InGaZnO4 (amorphous, low density, 4.75 g/cm³), O atom (bonded to 1 Ga and 3 Zn; 3.85 Å from the defect) at an O vacancy holding two H (charge +2; as one H on metal and a hydroxyl; the missing O was bonded to 2 In and 1 Ga; nearest metals Ga at 1.7 Å, In at 2.0 Å, In at 2.4 Å, Ga at 3.3 Å and Zn at 3.8 Å) / HSE06 on r2SCAN geometries (remark: such values missed their lab check; a learned potential made the glass) / C_Q (e²qQ/h) of ¹⁷O -3.33 MHz